Simulation summary

We ran r²SCAN+rVV10 on the reaction HfCp(NMe2)3 → Hf(NMe2)3* + C5H5* (HfCp(NMe2)3 = (cyclopentadienyl)tris(dimethylamido)hafnium) on bare copper(100) (slab cell with a surface area of 1.01 nm²) (remark: not checked against measurements) and found that its reaction energy (from the separated reactants to the adsorbed products) is -2.37 eV.

When the reaction Ru(chd)(CO)2* + H2 → RuH(CO)2(chd·H)* (and then RuC8H10O2 leaves to the gas) on amorphous Al2O3 at an OH density of 7.2 per nm² with adsorbed Ru(chd)(CO)2*, formed by loss of CO from Ru(chd)(CO)3 (slab cell with a surface area of 1.11 nm²) is calculated with r²SCAN+rVV10 (remark: not checked against measurements; one patch of a glass that a learned potential made; the path runs on past a lower product; the slab has a lower form), the reaction energy (from the separated reactants to the adsorbed products) is 0.50 eV, the reaction energy (from the separated reactants to the separated products) is 1.50 eV and the desorption energy of the gaseous product is 1.00 eV.

We ran optB88-vdW//r²SCAN+rVV10 on the reaction MoCl5 → MoCl4* + Cl* at a full inhibitor layer of aniline (bound by aniline + OH* → C6H6N* + H2O; 3.8 per nm²), less one molecule per cell, on non-crystalline RuO2 skin on Ru(0001) carrying 3.8 OH groups per nm² (native oxide of ruthenium, modelled) (slab cell with a surface area of 1.57 nm²) (remark: not checked against measurements; its electronic state is in doubt; one patch of a glass that a learned potential made) and found that its reaction energy (from the separated reactants to the adsorbed products) is -2.86 eV.

When the reaction MoO2Cl2 → MoO2Cl* + Cl* on aminated m-HfO2(001) with 3.8 bridging NH2/nm² and 3.8 bridging OH/nm² (slab cell with a surface area of 1.06 nm²) is calculated with ωB97M-V//r²SCAN+rVV10 (remark: not checked against measurements; the slab has a lower form), the reaction energy (from the separated reactants to the adsorbed products) is -1.65 eV.

When the reaction Ru(EtCp)2 → C14H17Ru* + H* (by C-H scission; Ru(EtCp)2 = bis(ethylcyclopentadienyl)ruthenium) at a full inhibitor layer of bis(dimethylamino)dimethylsilane (bound by SiMe2(NMe2)2 + H* → SiC4H12N* + C2H7N; 2.0 per nm²) on native oxide of molybdenum, modeled as amorphous MoO3 with 4.1 OH per nm² (slab cell with a surface area of 1.46 nm²) is calculated with r²SCAN+rVV10 (remark: not checked against measurements; one patch of a glass that a learned potential made), the reaction energy (from the separated reactants to the adsorbed products) is -0.25 eV.

We ran rev-vdW-DF2//r²SCAN+rVV10 on the reaction Al(iBu)3 → Al(iBu)2* + iBu* (Al(iBu)3 = triisobutylaluminium) at a full inhibitor layer of (dimethylamino)trimethylsilane (bound by SiMe3(NMe2) → SiC5H14N* + ½ H2; 1.9 per nm²), less one molecule per cell, on bare ruthenium(0001) (slab cell with a surface area of 1.57 nm²) (remark: not checked against measurements) and found that its reaction energy (from the separated reactants to the adsorbed products) is -2.38 eV.

We ran r²SCAN+rVV10 on the reaction Hf(NMe2)4 → HfC6H18N3* + C2H5N* + H* (in which further bonds part too; Hf(NMe2)4 = tetrakis(dimethylamido)hafnium) on bare tantalum(110) (slab cell with a surface area of 1.23 nm²) (remark: not checked against measurements) and found that its reaction energy (from the separated reactants to the adsorbed products) is -5.51 eV.

When the reaction Ru(tmm)(CO)3 → Ru(tmm)(CO)2* + CO* (Ru(tmm)(CO)3 = tricarbonyl(trimethylenemethane)ruthenium) on (2×1)-O/W(110) with 1/2 ML of O at 3-fold sites (slab cell with a surface area of 1.13 nm²) is calculated with optB88-vdW//r²SCAN+rVV10 (remark: not checked against measurements), the reaction energy (from the separated reactants to the adsorbed products) is -0.97 eV.

When the reaction [C2H5S]* + Ru(tmm)(CO)3 → [C2H5S]Ru(tmm)(CO)2* + CO (Ru(tmm)(CO)3 = tricarbonyl(trimethylenemethane)ruthenium) at a full inhibitor layer of diethyl disulfide (bound by Et2S2 → 2 C2H5S*; 2.8 per nm²), less one molecule per cell, on pristine (100) surface of TiN (slab cell with a surface area of 1.78 nm²) is calculated with r²SCAN+rVV10 (remark: not checked against measurements; other bonds change too), the reaction energy (from the separated reactants to the adsorbed products) is 0.09 eV and the reaction energy (from the separated reactants to the separated products) is 0.10 eV.

When the reaction O-H* + Ru(EtCp)2 → O-Ru(EtCp)* + EtCpH (Ru(EtCp)2 = bis(ethylcyclopentadienyl)ruthenium) at a full inhibitor layer of aniline (bound by aniline + OH* → C6H6N* + H2O; 4.3 per nm²) on amorphous InGaZnO4 film surface with an areal OH density of 6.9/nm² (slab cell with a surface area of 1.16 nm²) is calculated with rev-vdW-DF2//r²SCAN+rVV10 (remark: not checked against measurements; one patch of a glass that a learned potential made; the slab has a lower form), the reaction energy (from the separated reactants to the adsorbed products) is 3.19 eV and the reaction energy (from the separated reactants to the separated products) is 2.78 eV.

When the reaction [C4H11O3Si]H* + MoCl5 → [C4H11O3Si]MoCl4* + HCl at a full inhibitor layer of butyltrihydroxysilane (bound by Si(nBu)(OH)3 → SiC4H11O3* + ½ H2; 5.2 per nm²) on bare Mo(110) (1.54 nm² cell) is calculated with rev-vdW-DF2//r²SCAN+rVV10 (remark: not checked against measurements; a product has no bond to the surface, and might desorb; the reference layer relaxed to a lower form), the reaction energy (from the separated reactants to the separated products) is -0.18 eV.

We ran HSE06-D3(BJ)//r²SCAN+rVV10 on the reaction [C8H17O3P]H* + MoO2Cl2 → [C8H17O3P]MoO2Cl* + HCl at a full inhibitor layer of octylphosphonic acid (bound by OctPO3H2 + OH* → PC8H18O3* + H2O; 4.1 per nm²) on amorphous SiO2 film surface with an areal OH density of 4.1/nm² (slab cell with a surface area of 1.45 nm²) (remark: not checked against measurements; a chelated product may be lower; one patch of a glass that a learned potential made; the slab has a lower form) and found that its reaction energy (from the separated reactants to the adsorbed products) is 0.15 eV.

We ran optB88-vdW//r²SCAN+rVV10 on the reaction MoCl5 → MoCl4* + Cl* at a full inhibitor layer of trimethoxy(propyl)silane (bound by Si(nPr)(OMe)3 + H* → SiC5H13O2* + CH4O; 1.6 per nm²) on amorphous Ta2O5 film surface with an areal OH density of 4.7/nm² (slab cell with a surface area of 1.27 nm²) (remark: not checked against measurements; in the adsorbed product the ligand only bridges to the surface; one patch of a glass that a learned potential made; the slab has a lower form) and found that its reaction energy (from the separated reactants to the adsorbed products) is -1.29 eV.

When the reaction O-H* + HfCl4 → O-HfCl3* + HCl at a full inhibitor layer of (dimethylamino)trimethylsilane (bound by SiMe3(NMe2) + H* → SiC3H9* + C2H7N; 3.4 per nm²), less one molecule per cell, on Si(100)-(2×1) with one Si–OH and one Si–H per dimer and all Si–OH sites along the same edge of the row (slab cell with a surface area of 1.18 nm²) is calculated with r²SCAN+rVV10 (remark: not checked against measurements), the reaction energy (from the separated reactants to the separated products) is -0.41 eV.

We ran r²SCAN+rVV10 on the reaction Mo(cht)(CO)2* + H2 → Mo(cht)(CO)(H2)* + CO on Cu2O(100) with 5.6 bridging OH per nm² (a model of copper's native oxide), carrying the product of Mo(cht)(CO)3 → Mo(cht)(CO)2* + CO (1.43 nm² cell) (remark: not checked against measurements) and found that its reaction energy (from the separated reactants to the adsorbed products) is 0.83 eV, its reaction energy (from the separated reactants to the separated products) is 1.47 eV and its desorption energy of the gaseous product is 0.64 eV.

When the reaction MoO2Br2 → MoO2Br* + Br* on bare cubic TaN(100), distorted (1.54 nm² cell) is calculated with r²SCAN+rVV10 (remark: not checked against measurements; a structure isn't fully relaxed; other bonds change too; the ideal slab's distortion is peculiar to this cell), the reaction energy (from the separated reactants to the adsorbed products, with the surface annealed) is -6.36 eV.